[r²SCAN] Mg2AgAu5 (space group I4/mmm, tetragonal): cell volume per atom = 17.3 Å³/atom
[r²SCAN+U+rVV10] MnI2F2 (space group Cmmm): cell volume per atom = 22.1 Å³/atom
[r²SCAN] Rb2NaHgF6 (space group I4/m, tetragonal): cell volume per atom = 16.9 Å³/atom
[r²SCAN] IrPt5 (space group C2/m, monoclinic): cell volume per atom = 15.1 Å³/atom